Relaxed structures from a DFT study of the reaction MgCp2 → Mg(C5H5)* + C5H5* (dissociative adsorption) on bare TiN(100)

They can include metastable forms and reference structures, such as a clean host or a free molecule. Learned potentials proposed many of the starting structures, and made any amorphous part.

A slab (C10H10MgN52Ti52), relaxed in r2SCAN+rVV10 with the first 52 atoms held:
125
Lattice="10.77 0 0 0 10.77 0 0 0 27.5" pbc="T T F"
N 0 0 6
Ti 2.071 0.414 6
N 4.142 0.828 6
Ti 6.213 1.243 6
N 8.285 1.657 6
Ti 10.356 2.071 6
N 1.657 2.485 6
Ti 3.728 2.9 6
N 5.799 3.314 6
Ti 7.87 3.728 6
N 9.941 4.142 6
Ti 1.243 4.557 6
N 3.314 4.971 6
Ti 5.385 5.385 6
N 7.456 5.799 6
Ti 9.527 6.213 6
N 0.828 6.628 6
Ti 2.9 7.042 6
N 4.971 7.456 6
Ti 7.042 7.87 6
N 9.113 8.285 6
Ti 0.414 8.699 6
N 2.485 9.113 6
Ti 4.557 9.527 6
N 6.628 9.941 6
Ti 8.699 10.356 6
Ti 0 0 8.112
N 2.071 0.414 8.112
Ti 4.142 0.828 8.112
N 6.213 1.243 8.112
Ti 8.285 1.657 8.112
N 10.356 2.071 8.112
Ti 1.657 2.485 8.112
N 3.728 2.9 8.112
Ti 5.799 3.314 8.112
N 7.87 3.728 8.112
Ti 9.941 4.142 8.112
N 1.243 4.557 8.112
Ti 3.314 4.971 8.112
N 5.385 5.385 8.112
Ti 7.456 5.799 8.112
N 9.527 6.213 8.112
Ti 0.828 6.628 8.112
N 2.9 7.042 8.112
Ti 4.971 7.456 8.112
N 7.042 7.87 8.112
Ti 9.113 8.285 8.112
N 0.414 8.699 8.112
Ti 2.485 9.113 8.112
N 4.557 9.527 8.112
Ti 6.628 9.941 8.112
N 8.699 10.356 8.112
N 0 -0.001 10.24
Ti 2.067 0.415 10.216
N 4.142 0.828 10.24
Ti 6.213 1.241 10.227
N 8.285 1.658 10.242
Ti 10.36 2.065 10.234
N 1.657 2.486 10.24
Ti 3.725 2.898 10.234
N 5.798 3.312 10.242
Ti 7.87 3.729 10.226
N 9.942 4.141 10.241
Ti 1.245 4.553 10.23
N 3.315 4.97 10.243
Ti 5.385 5.384 10.229
N 7.457 5.801 10.242
Ti 9.529 6.217 10.225
N 0.828 6.628 10.243
Ti 2.899 7.042 10.23
N 4.97 7.456 10.242
Ti 7.04 7.873 10.227
N 9.114 8.287 10.243
Ti 0.416 8.705 10.234
N 2.486 9.113 10.24
Ti 4.555 9.527 10.231
N 6.629 9.942 10.244
Ti 8.705 10.358 10.234
Ti 4.14 0.826 12.237
Ti 8.284 1.658 12.236
Ti 1.659 2.476 12.248
Ti 5.798 3.313 12.238
Ti 9.942 4.146 12.234
Ti 3.311 4.97 12.24
Ti 7.456 5.799 12.237
Ti 0.829 6.628 12.237
Ti 4.969 7.457 12.239
Ti 9.112 8.285 12.238
Ti 2.485 9.119 12.242
Ti 6.628 9.944 12.24
Ti 0.012 0 12.258
N 2.077 0.413 12.324
N 6.215 1.244 12.397
N 10.35 2.076 12.377
N 3.73 2.899 12.397
N 7.87 3.729 12.395
N 1.241 4.557 12.402
N 5.385 5.386 12.396
N 9.526 6.214 12.395
N 2.9 7.04 12.399
N 7.042 7.87 12.396
N 0.414 8.694 12.387
N 4.558 9.528 12.398
N 8.697 10.356 12.405
H 10.218 0.135 14.971
C 0.516 0.278 15.088
H 0.721 2.504 15.099
C 1.189 1.531 15.17
H 1.287 8.96 15.231
C 1.486 10.022 15.25
C 2.567 1.275 15.38
C 2.751 10.636 15.43
H 3.343 2.022 15.462
H 3.694 10.122 15.55
Mg 1.393 0.474 17.24
H 9.824 1.643 18.766
H 10.117 9.744 18.897
C 10.747 1.114 18.954
C 0.132 10.476 19.021
C 1.243 1.708 19.191
H 1.452 2.767 19.22
C 1.494 10.198 19.3
C 2.181 0.665 19.405
H 1.929 9.217 19.429
H 3.229 0.791 19.631

A slab (C10H10MgN52Ti52), relaxed in r2SCAN+rVV10 with the first 52 atoms held:
125
Lattice="10.77 0 0 0 10.77 0 0 0 27.5" pbc="T T F"
N 0 0 6
Ti 2.071 0.414 6
N 4.142 0.828 6
Ti 6.213 1.243 6
N 8.285 1.657 6
Ti 10.356 2.071 6
N 1.657 2.485 6
Ti 3.728 2.9 6
N 5.799 3.314 6
Ti 7.87 3.728 6
N 9.941 4.142 6
Ti 1.243 4.557 6
N 3.314 4.971 6
Ti 5.385 5.385 6
N 7.456 5.799 6
Ti 9.527 6.213 6
N 0.828 6.628 6
Ti 2.9 7.042 6
N 4.971 7.456 6
Ti 7.042 7.87 6
N 9.113 8.285 6
Ti 0.414 8.699 6
N 2.485 9.113 6
Ti 4.557 9.527 6
N 6.628 9.941 6
Ti 8.699 10.356 6
Ti 0 0 8.112
N 2.071 0.414 8.112
Ti 4.142 0.828 8.112
N 6.213 1.243 8.112
Ti 8.285 1.657 8.112
N 10.356 2.071 8.112
Ti 1.657 2.485 8.112
N 3.728 2.9 8.112
Ti 5.799 3.314 8.112
N 7.87 3.728 8.112
Ti 9.941 4.142 8.112
N 1.243 4.557 8.112
Ti 3.314 4.971 8.112
N 5.385 5.385 8.112
Ti 7.456 5.799 8.112
N 9.527 6.213 8.112
Ti 0.828 6.628 8.112
N 2.9 7.042 8.112
Ti 4.971 7.456 8.112
N 7.042 7.87 8.112
Ti 9.113 8.285 8.112
N 0.414 8.699 8.112
Ti 2.485 9.113 8.112
N 4.557 9.527 8.112
Ti 6.628 9.941 8.112
N 8.699 10.356 8.112
N 0.001 0.002 10.243
Ti 2.064 0.423 10.229
N 4.142 0.83 10.239
Ti 6.214 1.258 10.234
N 8.285 1.657 10.24
Ti 10.358 2.075 10.208
N 1.659 2.486 10.246
Ti 3.733 2.898 10.243
N 5.8 3.313 10.243
N 9.939 4.141 10.249
Ti 1.237 4.544 10.227
N 3.313 4.97 10.237
Ti 5.396 5.37 10.227
N 7.46 5.797 10.247
Ti 9.526 6.207 10.234
N 0.828 6.627 10.239
Ti 2.898 7.042 10.217
N 4.971 7.454 10.237
Ti 7.044 7.864 10.227
N 9.114 8.284 10.241
Ti 0.413 8.706 10.224
N 2.484 9.116 10.238
Ti 4.553 9.531 10.218
N 6.627 9.943 10.241
Ti 8.704 10.358 10.229
Ti 7.867 3.725 10.311
Ti 4.143 0.815 12.23
Ti 8.305 1.596 12.233
Ti 3.298 4.982 12.224
Ti 7.451 5.842 12.247
Ti 0.826 6.641 12.231
Ti 4.96 7.46 12.226
Ti 9.123 8.296 12.238
Ti 2.483 9.111 12.231
Ti 6.621 9.932 12.234
Ti 0.012 0.013 12.261
N 10.35 2.075 12.283
Ti 1.649 2.475 12.297
Ti 5.758 3.311 12.281
Ti 10.001 4.139 12.266
N 2.081 0.4 12.357
N 6.211 1.228 12.394
N 3.72 2.897 12.39
N 1.25 4.575 12.356
N 5.374 5.396 12.359
N 9.534 6.223 12.401
N 2.899 7.045 12.387
N 7.039 7.868 12.397
N 0.418 8.701 12.395
N 4.555 9.524 12.387
N 8.699 10.352 12.389
N 7.884 3.719 12.541
H 4.769 3.443 14.431
Mg 7.936 3.565 14.607
H 2.242 1.773 14.735
C 1.195 2.017 14.878
H 5.871 5.839 15.007
H 0.238 10.765 15.014
C 0.142 1.077 15.057
C 0.682 3.296 15.104
C 5.611 3.624 15.094
H 1.246 4.216 15.115
C 9.763 1.77 15.435
C 10.076 3.176 15.437
C 6.144 4.893 15.452
H 8.84 1.312 15.77
H 5.976 1.593 15.939
C 6.195 2.651 15.949
H 9.592 3.926 16.06
C 7.053 4.698 16.514
C 7.079 3.314 16.825
H 7.619 5.471 17.014
H 7.688 2.848 17.586

A slab (C10H10MgN52Ti52), relaxed in r2SCAN+rVV10 with the first 52 atoms held:
125
Lattice="10.77 0 0 0 10.77 0 0 0 27.5" pbc="T T F"
N 0 0 6
Ti 2.071 0.414 6
N 4.142 0.828 6
Ti 6.213 1.243 6
N 8.285 1.657 6
Ti 10.356 2.071 6
N 1.657 2.485 6
Ti 3.728 2.9 6
N 5.799 3.314 6
Ti 7.87 3.728 6
N 9.941 4.142 6
Ti 1.243 4.557 6
N 3.314 4.971 6
Ti 5.385 5.385 6
N 7.456 5.799 6
Ti 9.527 6.213 6
N 0.828 6.628 6
Ti 2.9 7.042 6
N 4.971 7.456 6
Ti 7.042 7.87 6
N 9.113 8.285 6
Ti 0.414 8.699 6
N 2.485 9.113 6
Ti 4.557 9.527 6
N 6.628 9.941 6
Ti 8.699 10.356 6
Ti 0 0 8.112
N 2.071 0.414 8.112
Ti 4.142 0.828 8.112
N 6.213 1.243 8.112
Ti 8.285 1.657 8.112
N 10.356 2.071 8.112
Ti 1.657 2.485 8.112
N 3.728 2.9 8.112
Ti 5.799 3.314 8.112
N 7.87 3.728 8.112
Ti 9.941 4.142 8.112
N 1.243 4.557 8.112
Ti 3.314 4.971 8.112
N 5.385 5.385 8.112
Ti 7.456 5.799 8.112
N 9.527 6.213 8.112
Ti 0.828 6.628 8.112
N 2.9 7.042 8.112
Ti 4.971 7.456 8.112
N 7.042 7.87 8.112
Ti 9.113 8.285 8.112
N 0.414 8.699 8.112
Ti 2.485 9.113 8.112
N 4.557 9.527 8.112
Ti 6.628 9.941 8.112
N 8.699 10.356 8.112
N 0 0 10.242
Ti 2.071 0.414 10.228
N 4.142 0.828 10.242
Ti 6.213 1.243 10.228
N 8.284 1.656 10.242
Ti 10.355 2.07 10.227
N 1.657 2.485 10.243
Ti 3.729 2.899 10.23
N 5.799 3.313 10.239
Ti 7.868 3.727 10.231
N 9.941 4.142 10.242
Ti 1.243 4.556 10.227
N 3.313 4.971 10.241
Ti 5.385 5.385 10.23
N 7.456 5.799 10.241
Ti 9.527 6.213 10.227
N 0.829 6.628 10.242
Ti 2.901 7.043 10.231
N 4.97 7.456 10.239
Ti 7.04 7.87 10.23
N 9.113 8.284 10.242
Ti 0.415 8.699 10.227
N 2.485 9.113 10.242
Ti 4.556 9.527 10.228
N 6.628 9.942 10.242
Ti 8.699 10.355 10.228
Ti 0 0 12.239
Ti 4.143 0.826 12.239
Ti 8.284 1.654 12.239
Ti 1.655 2.484 12.238
Ti 5.799 3.312 12.238
Ti 9.943 4.142 12.238
Ti 3.314 4.97 12.236
Ti 7.456 5.799 12.237
Ti 0.826 6.628 12.238
Ti 4.971 7.457 12.238
Ti 9.114 8.285 12.238
Ti 2.486 9.115 12.239
Ti 6.626 9.944 12.24
N 2.071 0.414 12.392
N 6.213 1.242 12.387
N 10.356 2.071 12.392
N 3.726 2.899 12.39
N 7.872 3.728 12.388
N 1.242 4.556 12.394
N 5.385 5.385 12.393
N 9.527 6.213 12.393
N 2.898 7.041 12.387
N 7.043 7.871 12.39
N 0.414 8.699 12.393
N 4.556 9.528 12.386
N 8.699 10.356 12.392
H 4.562 3.049 14.824
H 7.192 3.708 14.843
H 6.12 7.679 14.789
H 3.491 7.015 14.867
C 5.174 3.242 15.698
C 6.552 3.589 15.709
C 4.147 7.142 15.719
C 5.524 7.493 15.675
Mg 5.362 5.372 16.607
C 4.731 3.173 17.043
C 5.997 7.578 17.009
C 6.954 3.735 17.061
C 3.776 7.013 17.082
H 7.002 7.839 17.308
H 3.732 2.918 17.368
H 7.948 3.985 17.402
H 2.791 6.764 17.448
C 5.829 3.478 17.884
C 4.918 7.282 17.877
H 5.814 3.501 18.964
H 4.956 7.273 18.957

A slab (C10H10MgN52Ti52), relaxed in r2SCAN+rVV10 with the first 52 atoms held:
125
Lattice="10.77 0 0 0 10.77 0 0 0 27.5" pbc="T T F"
N 0 0 6
Ti 2.071 0.414 6
N 4.142 0.828 6
Ti 6.214 1.243 6
N 8.285 1.657 6
Ti 10.356 2.071 6
N 1.657 2.485 6
Ti 3.728 2.9 6
N 5.799 3.314 6
Ti 7.87 3.728 6
N 9.942 4.142 6
Ti 1.243 4.557 6
N 3.314 4.971 6
Ti 5.385 5.385 6
N 7.456 5.799 6
Ti 9.527 6.214 6
N 0.828 6.628 6
Ti 2.9 7.042 6
N 4.971 7.456 6
Ti 7.042 7.87 6
N 9.113 8.285 6
Ti 0.414 8.699 6
N 2.485 9.113 6
Ti 4.557 9.527 6
N 6.628 9.942 6
Ti 8.699 10.356 6
Ti 0 0 8.112
N 2.071 0.414 8.112
Ti 4.142 0.828 8.112
N 6.214 1.243 8.112
Ti 8.285 1.657 8.112
N 10.356 2.071 8.112
Ti 1.657 2.485 8.112
N 3.728 2.9 8.112
Ti 5.799 3.314 8.112
N 7.87 3.728 8.112
Ti 9.942 4.142 8.112
N 1.243 4.557 8.112
Ti 3.314 4.971 8.112
N 5.385 5.385 8.112
Ti 7.456 5.799 8.112
N 9.527 6.214 8.112
Ti 0.828 6.628 8.112
N 2.9 7.042 8.112
Ti 4.971 7.456 8.112
N 7.042 7.87 8.112
Ti 9.113 8.285 8.112
N 0.414 8.699 8.112
Ti 2.485 9.113 8.112
N 4.557 9.527 8.112
Ti 6.628 9.942 8.112
N 8.699 10.356 8.112
Ti 2.068 0.419 10.234
N 4.141 0.828 10.244
Ti 6.213 1.243 10.228
N 8.284 1.658 10.239
Ti 10.358 2.071 10.215
N 1.657 2.485 10.24
Ti 3.723 2.898 10.234
N 5.798 3.313 10.244
Ti 7.873 3.728 10.233
N 9.942 4.142 10.239
Ti 1.243 4.551 10.234
N 3.315 4.969 10.242
Ti 5.387 5.383 10.228
N 7.459 5.8 10.244
Ti 9.529 6.212 10.23
N 0.829 6.627 10.243
Ti 2.9 7.039 10.226
N 4.971 7.456 10.241
Ti 7.043 7.872 10.227
N 9.114 8.285 10.243
Ti 0.414 8.701 10.228
N 2.485 9.114 10.242
Ti 4.556 9.527 10.226
N 6.629 9.942 10.242
Ti 8.701 10.358 10.233
N 0 10.769 10.24
Ti 10.768 0.004 12.244
Ti 4.143 0.828 12.238
Ti 8.29 1.659 12.238
Ti 5.799 3.312 12.239
Ti 9.943 4.136 12.245
Ti 3.314 4.97 12.238
Ti 7.459 5.799 12.239
Ti 0.828 6.631 12.236
Ti 4.972 7.456 12.237
Ti 9.115 8.284 12.239
Ti 2.485 9.112 12.235
Ti 6.629 9.944 12.237
N 10.351 2.07 12.317
Ti 1.645 2.482 12.254
N 2.074 0.411 12.386
N 6.212 1.242 12.398
N 3.73 2.9 12.404
N 7.869 3.728 12.395
N 1.245 4.56 12.385
N 5.385 5.386 12.395
N 9.528 6.215 12.402
N 2.901 7.042 12.395
N 7.043 7.87 12.395
N 0.416 8.698 12.401
N 4.557 9.527 12.395
N 8.698 10.355 12.395
C 0.993 2.363 15.138
H 2.054 2.574 15.067
H 0.932 0.132 15.197
C 0.4 1.073 15.221
C 10.721 3.328 15.213
H 0.082 4.402 15.182
C 9.767 1.243 15.346
C 9.489 2.636 15.341
H 9.037 0.448 15.408
H 8.511 3.091 15.399
Mg 10.761 2.173 17.244
H 2.428 2.555 19.003
C 1.364 2.396 19.092
H 0.551 4.474 19.134
H 1.196 0.173 19.174
C 0.714 1.139 19.183
C 0.373 3.409 19.162
C 10.09 1.375 19.31
C 9.88 2.777 19.297
H 9.326 0.62 19.415
H 8.928 3.277 19.39

A slab (C10H10MgN52Ti52), relaxed in r2SCAN+rVV10 with the first 52 atoms held:
125
Lattice="10.77 0 0 0 10.77 0 0 0 27.5" pbc="T T F"
N 0 0 6
Ti 2.071 0.414 6
N 4.142 0.828 6
Ti 6.214 1.243 6
N 8.285 1.657 6
Ti 10.356 2.071 6
N 1.657 2.485 6
Ti 3.728 2.9 6
N 5.799 3.314 6
Ti 7.87 3.728 6
N 9.942 4.142 6
Ti 1.243 4.557 6
N 3.314 4.971 6
Ti 5.385 5.385 6
N 7.456 5.799 6
Ti 9.527 6.214 6
N 0.828 6.628 6
Ti 2.9 7.042 6
N 4.971 7.456 6
Ti 7.042 7.87 6
N 9.113 8.285 6
Ti 0.414 8.699 6
N 2.485 9.113 6
Ti 4.557 9.527 6
N 6.628 9.942 6
Ti 8.699 10.356 6
Ti 0 0 8.112
N 2.071 0.414 8.112
Ti 4.142 0.828 8.112
N 6.214 1.243 8.112
Ti 8.285 1.657 8.112
N 10.356 2.071 8.112
Ti 1.657 2.485 8.112
N 3.728 2.9 8.112
Ti 5.799 3.314 8.112
N 7.87 3.728 8.112
Ti 9.942 4.142 8.112
N 1.243 4.557 8.112
Ti 3.314 4.971 8.112
N 5.385 5.385 8.112
Ti 7.456 5.799 8.112
N 9.527 6.214 8.112
Ti 0.828 6.628 8.112
N 2.9 7.042 8.112
Ti 4.971 7.456 8.112
N 7.042 7.87 8.112
Ti 9.113 8.285 8.112
N 0.414 8.699 8.112
Ti 2.485 9.113 8.112
N 4.557 9.527 8.112
Ti 6.628 9.942 8.112
N 8.699 10.356 8.112
N 0.004 0.003 10.241
Ti 2.079 0.422 10.232
N 4.141 0.829 10.249
Ti 6.201 1.249 10.234
N 8.283 1.656 10.243
Ti 10.362 2.082 10.23
N 1.658 2.486 10.246
Ti 3.727 2.898 10.195
N 5.799 3.314 10.24
N 9.943 4.14 10.244
Ti 1.241 4.551 10.243
N 3.312 4.97 10.249
Ti 5.382 5.375 10.234
N 7.456 5.798 10.243
Ti 9.533 6.202 10.227
N 0.831 6.626 10.241
Ti 2.901 7.038 10.227
N 4.968 7.455 10.242
Ti 7.038 7.868 10.222
N 9.114 8.284 10.239
Ti 0.421 8.698 10.22
N 2.486 9.114 10.24
Ti 4.55 9.534 10.227
N 6.625 9.942 10.242
Ti 8.699 10.36 10.219
Ti 7.869 3.726 10.306
Ti 0.013 0 12.233
Ti 8.298 1.597 12.231
N 3.732 2.904 12.235
Ti 7.451 5.858 12.232
Ti 0.833 6.64 12.233
Ti 4.955 7.453 12.237
Ti 9.121 8.297 12.231
Ti 2.489 9.118 12.236
Ti 6.613 9.93 12.235
Ti 4.137 0.839 12.292
Ti 1.687 2.479 12.274
Ti 5.716 3.301 12.266
Ti 9.984 4.143 12.267
Ti 3.305 4.959 12.282
N 2.066 0.404 12.374
N 6.22 1.23 12.369
N 10.361 2.061 12.393
N 1.238 4.562 12.382
N 5.383 5.397 12.375
N 9.528 6.225 12.386
N 2.897 7.044 12.396
N 7.041 7.872 12.392
N 0.416 8.7 12.39
N 4.554 9.525 12.397
N 8.701 10.352 12.39
N 7.873 3.727 12.51
Mg 7.688 3.686 14.519
H 10.76 4.299 14.703
C 3.817 1.685 14.917
H 1.678 2.302 14.938
C 2.727 2.585 14.895
H 3.751 0.606 15.003
C 3.23 3.9 14.994
C 5.001 2.453 15.066
C 4.636 3.817 15.116
H 2.641 4.804 15.096
H 5.971 2.015 15.283
C 9.869 4.138 15.303
H 5.285 4.665 15.311
H 9.069 6.202 15.565
H 9.915 1.938 15.67
C 9.444 2.895 15.84
C 8.997 5.147 15.787
C 8.032 4.53 16.623
C 8.31 3.135 16.657
H 7.768 2.396 17.228
H 7.243 5.031 17.165

A slab (C10H10MgN52Ti52), relaxed in r2SCAN+rVV10 with the first 52 atoms held:
125
Lattice="10.77 0 0 0 10.77 0 0 0 27.5" pbc="T T F"
N 0 0 6
Ti 2.071 0.414 6
N 4.142 0.828 6
Ti 6.213 1.243 6
N 8.285 1.657 6
Ti 10.356 2.071 6
N 1.657 2.485 6
Ti 3.728 2.9 6
N 5.799 3.314 6
Ti 7.87 3.728 6
N 9.941 4.142 6
Ti 1.243 4.557 6
N 3.314 4.971 6
Ti 5.385 5.385 6
N 7.456 5.799 6
Ti 9.527 6.213 6
N 0.828 6.628 6
Ti 2.9 7.042 6
N 4.971 7.456 6
Ti 7.042 7.87 6
N 9.113 8.285 6
Ti 0.414 8.699 6
N 2.485 9.113 6
Ti 4.557 9.527 6
N 6.628 9.941 6
Ti 8.699 10.356 6
Ti 0 0 8.112
N 2.071 0.414 8.112
Ti 4.142 0.828 8.112
N 6.213 1.243 8.112
Ti 8.285 1.657 8.112
N 10.356 2.071 8.112
Ti 1.657 2.485 8.112
N 3.728 2.9 8.112
Ti 5.799 3.314 8.112
N 7.87 3.728 8.112
Ti 9.941 4.142 8.112
N 1.243 4.557 8.112
Ti 3.314 4.971 8.112
N 5.385 5.385 8.112
Ti 7.456 5.799 8.112
N 9.527 6.213 8.112
Ti 0.828 6.628 8.112
N 2.9 7.042 8.112
Ti 4.971 7.456 8.112
N 7.042 7.87 8.112
Ti 9.113 8.285 8.112
N 0.414 8.699 8.112
Ti 2.485 9.113 8.112
N 4.557 9.527 8.112
Ti 6.628 9.941 8.112
N 8.699 10.356 8.112
N 0 -0.001 10.24
Ti 2.07 0.416 10.232
N 4.141 0.829 10.243
Ti 6.215 1.243 10.232
N 8.284 1.658 10.24
Ti 10.355 2.074 10.217
N 1.657 2.486 10.24
Ti 3.725 2.898 10.227
N 5.8 3.314 10.242
Ti 7.875 3.728 10.233
N 9.941 4.142 10.241
Ti 1.238 4.555 10.235
N 3.314 4.97 10.242
Ti 5.389 5.385 10.226
N 7.458 5.799 10.243
Ti 9.529 6.207 10.234
N 0.827 6.626 10.243
Ti 2.897 7.041 10.228
N 4.971 7.457 10.241
Ti 7.043 7.873 10.226
N 9.113 8.285 10.244
Ti 0.414 8.697 10.226
N 2.485 9.114 10.243
Ti 4.555 9.53 10.227
N 6.628 9.943 10.243
Ti 8.699 10.361 10.232
Ti 0 0.003 12.238
Ti 4.141 0.831 12.24
Ti 8.293 1.66 12.247
Ti 1.651 2.483 12.242
Ti 5.796 3.314 12.235
Ti 3.316 4.969 12.236
Ti 7.456 5.801 12.237
Ti 0.827 6.627 12.238
Ti 4.971 7.458 12.237
Ti 9.114 8.285 12.24
Ti 2.484 9.114 12.238
Ti 6.627 9.945 12.239
N 10.358 2.066 12.324
Ti 9.943 4.13 12.26
N 2.071 0.414 12.397
N 6.212 1.244 12.404
N 3.729 2.902 12.4
N 7.863 3.731 12.377
N 1.247 4.559 12.386
N 5.384 5.386 12.395
N 9.526 6.216 12.406
N 2.9 7.042 12.395
N 7.04 7.872 12.396
N 0.415 8.698 12.398
N 4.556 9.528 12.396
N 8.7 10.354 12.395
H 9.657 4.609 14.981
H 7.905 2.567 15.094
C 9.907 3.56 15.092
C 8.981 2.481 15.168
H 1.364 3.592 15.24
C 0.444 3.023 15.253
H 9.298 0.292 15.447
C 9.715 1.286 15.372
C 0.326 1.621 15.424
H 1.144 0.925 15.543
Mg 10.037 2.656 17.24
H 8.672 4.887 18.769
C 9.229 3.981 18.957
H 7.629 2.428 19.067
C 8.678 2.683 19.113
C 10.635 3.882 19.108
H 0.569 4.7 19.058
C 9.745 1.782 19.362
C 0.185 2.523 19.359
H 9.649 0.721 19.542
H 1.173 2.126 19.537

A slab (C10H10MgN52Ti52), relaxed in r2SCAN+rVV10 with the first 52 atoms held:
125
Lattice="10.77 0 0 0 10.77 0 0 0 27.5" pbc="T T F"
N 0 0 6
Ti 2.071 0.414 6
N 4.142 0.828 6
Ti 6.213 1.243 6
N 8.285 1.657 6
Ti 10.356 2.071 6
N 1.657 2.485 6
Ti 3.728 2.9 6
N 5.799 3.314 6
Ti 7.87 3.728 6
N 9.941 4.142 6
Ti 1.243 4.557 6
N 3.314 4.971 6
Ti 5.385 5.385 6
N 7.456 5.799 6
Ti 9.527 6.213 6
N 0.828 6.628 6
Ti 2.9 7.042 6
N 4.971 7.456 6
Ti 7.042 7.87 6
N 9.113 8.285 6
Ti 0.414 8.699 6
N 2.485 9.113 6
Ti 4.557 9.527 6
N 6.628 9.941 6
Ti 8.699 10.356 6
Ti 0 0 8.112
N 2.071 0.414 8.112
Ti 4.142 0.828 8.112
N 6.213 1.243 8.112
Ti 8.285 1.657 8.112
N 10.356 2.071 8.112
Ti 1.657 2.485 8.112
N 3.728 2.9 8.112
Ti 5.799 3.314 8.112
N 7.87 3.728 8.112
Ti 9.941 4.142 8.112
N 1.243 4.557 8.112
Ti 3.314 4.971 8.112
N 5.385 5.385 8.112
Ti 7.456 5.799 8.112
N 9.527 6.213 8.112
Ti 0.828 6.628 8.112
N 2.9 7.042 8.112
Ti 4.971 7.456 8.112
N 7.042 7.87 8.112
Ti 9.113 8.285 8.112
N 0.414 8.699 8.112
Ti 2.485 9.113 8.112
N 4.557 9.527 8.112
Ti 6.628 9.941 8.112
N 8.699 10.356 8.112
Ti 2.073 0.408 10.227
N 4.144 0.828 10.242
Ti 6.213 1.251 10.225
N 8.283 1.66 10.238
Ti 10.353 2.076 10.218
N 1.657 2.487 10.241
Ti 3.734 2.901 10.229
N 5.8 3.316 10.243
Ti 7.863 3.737 10.228
N 9.941 4.143 10.239
Ti 1.242 4.572 10.233
N 3.314 4.971 10.24
Ti 5.388 5.388 10.208
N 7.458 5.8 10.246
Ti 9.532 6.212 10.244
N 0.83 6.627 10.243
N 4.969 7.455 10.249
Ti 7.037 7.858 10.227
N 9.113 8.284 10.237
Ti 0.425 8.685 10.227
N 2.489 9.111 10.247
Ti 4.555 9.521 10.233
N 6.626 9.941 10.239
Ti 8.697 10.356 10.217
N -0.001 10.768 10.237
Ti 2.898 7.04 10.311
Ti 10.759 0.004 12.226
Ti 4.153 0.84 12.238
Ti 8.283 1.655 12.231
Ti 1.65 2.476 12.234
Ti 9.942 4.129 12.23
Ti 3.335 4.909 12.233
Ti 9.097 8.295 12.224
Ti 2.481 9.157 12.248
Ti 6.626 9.955 12.231
Ti 5.812 3.327 12.263
N 5.379 5.389 12.283
Ti 7.448 5.789 12.296
Ti 0.788 6.625 12.281
Ti 5.031 7.452 12.267
N 2.068 0.412 12.398
N 6.218 1.245 12.395
N 10.355 2.068 12.388
N 3.728 2.896 12.389
N 7.881 3.714 12.357
N 1.241 4.542 12.393
N 9.52 6.212 12.39
N 7.049 7.889 12.356
N 0.403 8.71 12.358
N 4.563 9.537 12.401
N 8.698 10.359 12.387
N 2.913 7.033 12.541
H 10.571 6.76 14.433
Mg 2.967 6.884 14.608
H 8.039 5.077 14.74
C 6.993 5.323 14.88
H 6.032 3.303 15.02
H 0.903 9.158 15.005
C 5.937 4.385 15.059
C 6.483 6.603 15.106
C 0.643 6.943 15.095
H 7.049 7.522 15.119
C 4.789 5.082 15.435
C 5.106 6.487 15.438
C 1.176 8.212 15.451
H 3.865 4.625 15.77
H 1.006 4.913 15.944
C 1.226 5.972 15.952
H 4.623 7.237 16.062
C 2.086 8.018 16.514
C 2.111 6.635 16.827
H 2.652 8.793 17.012
H 2.72 6.17 17.589
